Calculated properties

We ran PET-MAD-S 1.6 (machine-learned potential) on CuGaO2 (P63/mmc) (on the lattice of CuInO2) and found that its lowest optical phonon at the zone centre (negative if imaginary) is 50.36 cm⁻¹.
When LiTa3O8 (Pmmn) is calculated with SevenNet-l3i5 (machine-learned potential), the lowest optical phonon at the zone centre (negative if imaginary) is -212.3 cm⁻¹.